DFT results

* Ge wet-etch step modeled by Ge-Ge cleavage of the GeH2(OH)-GeH3 cluster with F⁻(aq), 3 further explicit waters, etchant at 1 mol/L, associative path: ωB97M-V/C-PCM//B3LYP-D4 (remark: this method missed its lab check) Gibbs energy of the reactant complex relative to the separated reactants (25 °C) 33.0 kJ/mol, Gibbs energy of the first intermediate relative to the separated reactants (adduct, 25 °C) 38.3 kJ/mol, Gibbs energy of the second transition state relative to the separated reactants (Ge-Ge breaks, 25 °C) 102.2 kJ/mol, Gibbs energy of the second intermediate relative to the separated reactants (with the bond broken and a new group on the center, 25 °C) 100.0 kJ/mol, Gibbs energy of the third intermediate relative to the separated reactants (with the bond broken and a new group on the center, 25 °C) 94.8 kJ/mol, Gibbs energy of the fourth transition state relative to the separated reactants (H transfer, 25 °C) 106.1 kJ/mol
* bare (110) face of molybdenum, reaction MoCl5 → MoCl4* + Cl* at a full inhibitor layer of 2,2,6,6-tetramethyl-3,5-heptanedione (enol) (bound by Hthd → C11H19O2* + ½ H2; 1.3 per nm²), 1.54 nm² cell: optB88-vdW//r2SCAN+rVV10 (remark: not checked against measurements; other bonds change too) reaction energy (from the separated reactants to the adsorbed products) -6.61 eV
* WSi2 in I4/mmm, free-standing 1.17 nm thick (001) film, 9 atomic layers, both faces Si-terminated and cut 1.29 Å above the next W layer, 300 K, current along [110]: PBEsol + non-self-consistent spin-orbit coupling on rescaled r2SCAN geometries (remark: not checked against measurements) ballistic conductance per width 5.67 G₀/nm, ballistic conductance per cross-sectional area 0.376 ×10¹⁵ S/m², ratio to the bulk's ballistic conductance per area 2.85, ratio to the bulk's conductivity (at the same constant relaxation time) 1.57
* low quartz (SiO2), complex of O-site F and Si-site Al, charge +1, spin 1/2, about C1 symmetry, nucleus: Al with 3 O at 1.65 to 1.72 Å and 1 F at 1.81 Å, part of the defect, 1.72 Å from the atom with the most spin: HSE06 (remark: HSE06, which gave the structure, may spread the hole too far) quadrupole coupling eQVzz/h of ²⁷Al -18.9 MHz, field-gradient asymmetry η 0.82, net spin on the atom (in its Voronoi cell) -0.015 electrons, net s spin on the atom (in its PAW sphere) -0.004 electrons, net p spin on the atom (in its PAW sphere) -0.009 electrons, net d spin on the atom (in its PAW sphere) -0.002 electrons